DFT results

According to HSE06 hybrid DFT, CsRbLi2I4 in Imm2 (+2% biaxial strain in the (100) plane) has a calculated E_g of 4.62 eV. At the r2SCAN meta-GGA level, Hf6ZrTiPd4 in I4mm shows a theoretical density of 11.94 g cm⁻³, a ⟨d_NN⟩ of 2.850 Å, an a of 4.612 Å, a cell length c of 21.39 Å, a mean separation ⟨d⟩ between titanium and its 14 closest neighbors of 3.099 Å and a mean separation ⟨d⟩ between zirconium and its 14 closest neighbors of 3.099 Å. According to r2SCAN meta-GGA, TiWAl in Cmcm (on the lattice of VWAl) has a calculated E_g of 0.00 eV. According to HISS, Hg3ZnSTe3 in R3m has a calculated E_g of 0.83 eV. At the DFT (PBEsol) level, HfMnGe in P-62m (remark: doubtful: two programs disagree under PBEsol) shows a net spin moment of 0.68 Bohr magnetons per atom. According to DFT (PBEsol), AgSnP in R3m has a ΔE_f of 0.11 eV/atom. At the HSE06 hybrid DFT level, Sc4Ag4Al3Ga in Imm2 shows a ΔE_f of -0.43 eV/atom. At the r2SCAN+D4 level, Be4SO3 in P-43m shows a one-third of the trace of the high-frequency dielectric tensor of 3.659, a direction-averaged n(0) of 1.913 and a double refraction (n_e − n_o) of 0.000. According to rigid-ion Morse (force field), MgSc2GeO6 in P-3m1 (+1.6% biaxial strain in the (0001) plane, other dimensions held) (remark: without LO-TO splitting) has a highest Γ-point phonon frequency of 900 cm⁻¹. At the AM05 level, Rb5AgSOTe in P4mm shows a one-third of the trace of the high-frequency dielectric tensor of 3.296 and a direction-averaged n(0) of 1.815. At the DFT (PBEsol) level, V5Mo3 in Pmm2 (on the lattice of Ti5Mo3) shows a DOS within ~0.2 eV of E_F of 1.299 states/eV per atom. At the PET-OMat-S (machine-learned potential) level, K3Rh3Te5Se in Cm shows a shear sound speed (polycrystalline) of 1.900 km s⁻¹ and a θ_D^el of 207.9 K. At the r2SCAN+rVV10 level, Co3NiF4Br4 in Cm shows a volume per atom of 18.4 A^3/atom. At the DFT (PBEsol) level, RbFeSe2 in I-4m2 (remark: not the ground state) shows an isotropic aggregate V_P of 3.371 km s⁻¹, a shear sound speed (polycrystalline) of 1.991 km s⁻¹ and a θ_D^el of 225.7 K. According to HSE06 hybrid DFT, Li2SrPbAs2 in P-3m1 has a theoretical density of 5.582 g cm⁻³, a ⟨d_NN⟩ of 2.800 Å, an a of 4.508 Å, a cell length c of 7.752 Å and a mean bond length between the As site and its 10 nearest neighbours of 3.079 Å. According to DFT-LDA, CuAu2BiIn in P3m1 has a ΔE_f of 0.06 eV/atom.